First-principles data

At the RPBE//rev-vdW-DF2 level, a layer of N adatoms on the Si-terminated (10-11) surface of hexagonal MoSi2 (lateral cell area: 1.07 nm²) (remark: not checked against measurements; the surface itself rearranges; lies above a mixture of thinner and denser layers in rev-vdW-DF2) shows a mean formation energy per adsorbate at 5.6 per nm², against N2(g) of -0.19 eV, a mean formation energy per adsorbate at 7.5 per nm², against N2(g) of -0.27 eV, a mean formation energy per adsorbate at 9.4 per nm², against N2(g) of -0.43 eV, a mean formation energy per adsorbate at 11.2 per nm², against N2(g) of -0.46 eV and a mean formation energy per adsorbate at 13.1 per nm², against N2(g) of -0.49 eV.
At the optB88-vdW//rev-vdW-DF2 level, an adlayer of NH on Mo(111) (1.2 nm² cell) (remark: the surface itself rearranges; at best metastable in rev-vdW-DF2) shows an E_f per adsorbate at 15.0 nm⁻² (average, referenced to NH3(g) and H2(g)) of -0.48 eV.
At the r2SCAN+rVV10//rev-vdW-DF2 level, Br-covered NbSi2(10-12) surface with Si termination (atomic Br adlayer) (lateral cell area: 1.53 nm²) (remark: not checked against measurements; the surface itself rearranges; may be far too high, as forms that rebuild the surface were set aside) shows a mean formation energy per adsorbate at 10.4 per nm², against Br2(g) of -1.48 eV.
According to r2SCAN+rVV10//rev-vdW-DF2, Br-covered TaSi2(10-12) surface with Si termination (atomic Br adlayer) (lateral cell area: 1.53 nm²) (remark: not checked against measurements; the surface itself rearranges; at best metastable in rev-vdW-DF2; may be far too high, as forms that rebuild the surface were set aside) has a mean formation energy per adsorbate at 11.8 per nm², against Br2(g) of -1.16 eV.
According to r2SCAN+rVV10//rev-vdW-DF2, an adlayer of atomic C on Si/Ti-terminated Ti5Si3(0001) (1.44 nm² cell) (remark: not checked against measurements; run without spin, with rev-vdW-DF2's change with spin added) has an E_f per adsorbate at 2.1 nm⁻² (average, referenced to CH4(g) and H2(g)) of -1.35 eV.
According to RPBE//rev-vdW-DF2, a Me-amd overlayer on the Ru(10-15) surface (1.35 nm² cell, Me-amd: N,N'-dimethylacetamidinate) (remark: not checked against measurements; at best metastable in rev-vdW-DF2; a forced packing, past saturation) has an average formation energy per adsorbate at a coverage of 5.9 nm⁻², relative to gas-phase CH4, NH3 and H2 of 8.00 eV.
According to RPBE//rev-vdW-DF2, an adlayer of CH3O on Al/Sc-terminated Al3Sc(111) (1.16 nm² cell) (remark: not checked against measurements) has an average formation energy per adsorbate at a coverage of 0.9 nm⁻², relative to gas-phase CH4, H2O and H2 of 0.22 eV, an average formation energy per adsorbate at a coverage of 3.4 nm⁻², relative to gas-phase CH4, H2O and H2 of 0.31 eV, an average formation energy per adsorbate at a coverage of 5.2 nm⁻², relative to gas-phase CH4, H2O and H2 of 0.39 eV, an average formation energy per adsorbate at a coverage of 6.9 nm⁻², relative to gas-phase CH4, H2O and H2 of 0.51 eV, an average formation energy per adsorbate at a coverage of 8.6 nm⁻², relative to gas-phase CH4, H2O and H2 of 0.68 eV and an average formation energy per adsorbate at a coverage of 10.3 nm⁻², relative to gas-phase CH4, H2O and H2 of 0.90 eV.
At the RPBE//rev-vdW-DF2 level, N adlayer on the Ni(111) surface (lateral cell area: 0.85 nm²) (remark: not checked against measurements; lies above a mixture of thinner and denser layers in rev-vdW-DF2) shows a mean formation energy per adsorbate at 11.8 per nm², against N2(g) of 0.75 eV and a mean formation energy per adsorbate at 17.7 per nm², against N2(g) of 1.73 eV.
According to optB88-vdW//rev-vdW-DF2, C adatom overlayer on Ni/Si-terminated NiSi(111) (lateral cell area: 1.16 nm²) (remark: not checked against measurements; the surface itself rearranges) has an E_f per adsorbate at 6.9 nm⁻² (average, referenced to CH4(g) and H2(g)) of 2.01 eV, an E_f per adsorbate at 8.6 nm⁻² (average, referenced to CH4(g) and H2(g)) of 2.06 eV, an E_f per adsorbate at 9.5 nm⁻² (average, referenced to CH4(g) and H2(g)) of 2.14 eV and an E_f per adsorbate at 10.4 nm⁻² (average, referenced to CH4(g) and H2(g)) of 2.20 eV.
At the optB88-vdW//rev-vdW-DF2 level, surface-bound CH3O on the mixed Al/Rh-terminated (110) plane of RhAl (lateral cell area: 1.01 nm²) (remark: not checked against measurements; the surface itself rearranges) shows an average formation energy per adsorbate at a coverage of 7.9 nm⁻², relative to gas-phase CH4, H2O and H2 of 0.18 eV, an average formation energy per adsorbate at a coverage of 8.9 nm⁻², relative to gas-phase CH4, H2O and H2 of 0.22 eV and an average formation energy per adsorbate at a coverage of 9.9 nm⁻², relative to gas-phase CH4, H2O and H2 of 0.37 eV.
According to optB88-vdW//rev-vdW-DF2, surface-bound OH on the mixed Al/Co-terminated (110) plane of CoAl (lateral cell area: 0.91 nm²) (remark: not checked against measurements; the surface itself rearranges; lies above a mixture of thinner and denser layers in rev-vdW-DF2) has an E_f per adsorbate at 11.0 nm⁻² (average, referenced to H2O(g) and H2(g)) of -0.95 eV.
At the r2SCAN+rVV10//rev-vdW-DF2 level, an adlayer of Cp on Si-terminated C49-TiSi2(021) (axes a < c < b) (lateral cell area: 1.36 nm²) (remark: not checked against measurements) shows an E_f per adsorbate at 0.7 nm⁻² (average, referenced to CH4(g) and H2(g)) of 5.96 eV, an E_f per adsorbate at 1.5 nm⁻² (average, referenced to CH4(g) and H2(g)) of 5.98 eV, an E_f per adsorbate at 2.2 nm⁻² (average, referenced to CH4(g) and H2(g)) of 6.06 eV, an E_f per adsorbate at 2.9 nm⁻² (average, referenced to CH4(g) and H2(g)) of 6.10 eV, an E_f per adsorbate at 4.4 nm⁻² (average, referenced to CH4(g) and H2(g)) of 6.36 eV and an E_f per adsorbate at 5.2 nm⁻² (average, referenced to CH4(g) and H2(g)) of 6.60 eV.
According to optB88-vdW//rev-vdW-DF2, an adlayer of C2H5 on Pt(111) (1.29 nm² cell) (remark: a forced packing, past saturation) has an E_f per adsorbate at 10.1 nm⁻² (average, referenced to CH4(g) and H2(g)) of 2.09 eV.
According to RPBE//rev-vdW-DF2, adsorbed CH3O on the Al-terminated (001) surface of θ-CuAl2 (lateral cell area: 1.46 nm²) (remark: not checked against measurements; the surface itself rearranges; may be far too high, as forms that rebuild the surface were set aside) has an average formation energy per adsorbate at a coverage of 9.6 nm⁻², relative to gas-phase CH4, H2O and H2 of 0.69 eV and an average formation energy per adsorbate at a coverage of 10.9 nm⁻², relative to gas-phase CH4, H2O and H2 of 0.85 eV.
According to optB88-vdW//rev-vdW-DF2, Al-terminated Al3Ti(110) with an adlayer of C2H5 (lateral cell area: 1.4 nm²) (remark: not checked against measurements) has an E_f per adsorbate at 0.7 nm⁻² (average, referenced to CH4(g) and H2(g)) of 1.12 eV, an E_f per adsorbate at 2.9 nm⁻² (average, referenced to CH4(g) and H2(g)) of 1.04 eV, an E_f per adsorbate at 4.3 nm⁻² (average, referenced to CH4(g) and H2(g)) of 1.01 eV, an E_f per adsorbate at 5.0 nm⁻² (average, referenced to CH4(g) and H2(g)) of 1.06 eV, an E_f per adsorbate at 5.7 nm⁻² (average, referenced to CH4(g) and H2(g)) of 1.12 eV and an E_f per adsorbate at 6.4 nm⁻² (average, referenced to CH4(g) and H2(g)) of 1.19 eV.
According to rev-vdW-DF2, an adlayer of atomic Br on Si-terminated Mo3Si(110) (1.35 nm² cell) (remark: not checked against measurements; at best metastable in rev-vdW-DF2) has a mean formation energy per adsorbate at 11.8 per nm², against Br2(g) of -0.88 eV.
At the rev-vdW-DF2 level, an adlayer of CH3C on Si-terminated NiSi2(111) (1.15 nm² cell) (remark: not checked against measurements; the surface itself rearranges; lies above a mixture of thinner and denser layers in rev-vdW-DF2) shows an E_f per adsorbate at 3.5 nm⁻² (average, referenced to CH4(g) and H2(g)) of 2.39 eV.
At the RPBE//rev-vdW-DF2 level, the copper (111) surface with adsorbed BH (lateral cell area: 0.9 nm²) (remark: lies above a mixture of thinner and denser layers in rev-vdW-DF2) shows an E_f per adsorbate at 4.4 nm⁻² (average, referenced to BH3(g) and H2(g)) of -0.73 eV, an E_f per adsorbate at 8.9 nm⁻² (average, referenced to BH3(g) and H2(g)) of -0.71 eV and an E_f per adsorbate at 13.3 nm⁻² (average, referenced to BH3(g) and H2(g)) of -0.65 eV.
According to optB88-vdW//rev-vdW-DF2, B adlayer on the Ir(211) surface (lateral cell area: 1.09 nm²) has an E_f per adsorbate at 0.9 nm⁻² (average, referenced to BH3(g) and H2(g)) of -1.98 eV, an E_f per adsorbate at 3.7 nm⁻² (average, referenced to BH3(g) and H2(g)) of -1.78 eV, an E_f per adsorbate at 5.5 nm⁻² (average, referenced to BH3(g) and H2(g)) of -1.50 eV and an E_f per adsorbate at 23.8 nm⁻² (average, referenced to BH3(g) and H2(g)) of -1.07 eV.
At the optB88-vdW//rev-vdW-DF2 level, an adlayer of CoCp on Co(0001) (lateral cell area: 1.33 nm²) (remark: not checked against measurements; at best metastable in rev-vdW-DF2) shows an integral formation energy per adsorbate at 3.8 nm⁻², Co(s)/CH4(g)/H2(g) references of 5.44 eV.
At the rev-vdW-DF2 level, PtSi(011) (axes b < a < c), Si-terminated, with an atomic Pt adlayer (lateral cell area: 1.58 nm²) (remark: not checked against measurements; the surface itself rearranges; may be far too high, as forms that rebuild the surface were set aside) shows an average formation energy per adsorbate at a coverage of 17.7 nm⁻², relative to bulk Pt of 0.01 eV.
According to RPBE//rev-vdW-DF2, the OH(ads) layer on Mo2N(001) (β phase, Mo/N-term.) (lateral cell area: 1.08 nm²) (remark: not checked against measurements) has an E_f per adsorbate at 12.0 nm⁻² (average, referenced to H2O(g) and H2(g)) of -0.51 eV, an E_f per adsorbate at 13.0 nm⁻² (average, referenced to H2O(g) and H2(g)) of -0.34 eV, an E_f per adsorbate at 14.8 nm⁻² (average, referenced to H2O(g) and H2(g)) of -0.10 eV and an E_f per adsorbate at 16.7 nm⁻² (average, referenced to H2O(g) and H2(g)) of 0.15 eV.
At the rev-vdW-DF2 level, an adlayer of CH3C on Co/Si-terminated CoSi(100) (1.17 nm² cell) (remark: not checked against measurements; the surface itself rearranges; lies above a mixture of thinner and denser layers in rev-vdW-DF2) shows an E_f per adsorbate at 9.4 nm⁻² (average, referenced to CH4(g) and H2(g)) of 2.53 eV.
According to optB88-vdW//rev-vdW-DF2, N adatom overlayer on Co/Si-terminated CoSi2(110) (lateral cell area: 1.21 nm²) (remark: not checked against measurements) has a mean formation energy per adsorbate at 0.8 per nm², against N2(g) of -0.42 eV.
According to r2SCAN+rVV10//rev-vdW-DF2, an adlayer of CHC on silicon-terminated RhSi (011) of MnP prototype (lattice constants b < a < c) (lateral cell area: 1.58 nm²) (remark: not checked against measurements; the surface itself rearranges; at best metastable in rev-vdW-DF2) has an E_f per adsorbate at 12.6 nm⁻² (average, referenced to CH4(g) and H2(g)) of 4.73 eV.
At the r2SCAN+rVV10//rev-vdW-DF2 level, an acetylacetonate (acac) adlayer on Rh(211) (1.78 nm² cell, acac: acetylacetonate) (remark: not checked against measurements; the slab's lower magnetic state isn't used) shows an average formation energy per adsorbate at a coverage of 0.6 nm⁻², relative to gas-phase CH4, H2O and H2 of 3.96 eV, an average formation energy per adsorbate at a coverage of 1.1 nm⁻², relative to gas-phase CH4, H2O and H2 of 3.93 eV, an average formation energy per adsorbate at a coverage of 1.7 nm⁻², relative to gas-phase CH4, H2O and H2 of 4.00 eV, an average formation energy per adsorbate at a coverage of 2.2 nm⁻², relative to gas-phase CH4, H2O and H2 of 3.99 eV, an average formation energy per adsorbate at a coverage of 2.8 nm⁻², relative to gas-phase CH4, H2O and H2 of 4.37 eV and an average formation energy per adsorbate at a coverage of 3.4 nm⁻², relative to gas-phase CH4, H2O and H2 of 4.72 eV.
According to optB88-vdW//rev-vdW-DF2, the tungsten (110) surface with adsorbed Al(CH3) (lateral cell area: 1.14 nm²) (remark: not checked against measurements; lies above a mixture of thinner and denser layers in rev-vdW-DF2) has an integral formation energy per adsorbate at 3.5 nm⁻², Al(s)/CH4(g)/H2(g) references of -1.03 eV.
At the RPBE//rev-vdW-DF2 level, hydrogen adatom layer on the silicon-terminated (112) surface of the tetragonal polymorph of WSi2 (lateral cell area: 1.24 nm²) (remark: not checked against measurements; the surface itself rearranges) shows a mean formation energy per adsorbate at 19.3 per nm², against H2(g) of -0.01 eV.
At the rev-vdW-DF2 level, atomic P adsorbed on Ru/Si-terminated RuSi(110) (CsCl structure) (lateral cell area: 0.97 nm²) (remark: not checked against measurements) shows an E_f per adsorbate at 1.0 nm⁻² (average, referenced to PH3(g) and H2(g)) of -0.83 eV, an E_f per adsorbate at 4.1 nm⁻² (average, referenced to PH3(g) and H2(g)) of -0.86 eV, an E_f per adsorbate at 6.2 nm⁻² (average, referenced to PH3(g) and H2(g)) of -0.84 eV, an E_f per adsorbate at 8.2 nm⁻² (average, referenced to PH3(g) and H2(g)) of -0.78 eV, an E_f per adsorbate at 10.3 nm⁻² (average, referenced to PH3(g) and H2(g)) of -0.73 eV and an E_f per adsorbate at 14.4 nm⁻² (average, referenced to PH3(g) and H2(g)) of -0.52 eV.
According to RPBE//rev-vdW-DF2, an adlayer of atomic Sc on Sc/Si-terminated ScSi(010) (axes c < a < b) (lateral cell area: 1.16 nm²) (remark: not checked against measurements) has an average formation energy per adsorbate at a coverage of 0.9 nm⁻², relative to bulk Sc of 1.39 eV and an average formation energy per adsorbate at a coverage of 6.9 nm⁻², relative to bulk Sc of 0.17 eV.
According to optB88-vdW//rev-vdW-DF2, cyclopentadienyl on IrAl(110) with mixed Al–Ir termination (lateral cell area: 1.02 nm²) (remark: not checked against measurements) has an E_f per adsorbate at 1.0 nm⁻² (average, referenced to CH4(g) and H2(g)) of 4.82 eV, an E_f per adsorbate at 2.0 nm⁻² (average, referenced to CH4(g) and H2(g)) of 4.79 eV and an E_f per adsorbate at 3.9 nm⁻² (average, referenced to CH4(g) and H2(g)) of 5.10 eV.
At the r2SCAN+rVV10//rev-vdW-DF2 level, N adatom overlayer on Hf/N-terminated HfN(100) (lateral cell area: 1.03 nm²) (remark: not checked against measurements; the surface itself rearranges; the program warned about an electronic state) shows a mean formation energy per adsorbate at 3.9 per nm², against N2(g) of 0.04 eV, a mean formation energy per adsorbate at 10.7 per nm², against N2(g) of 0.28 eV and a mean formation energy per adsorbate at 11.7 per nm², against N2(g) of 0.41 eV.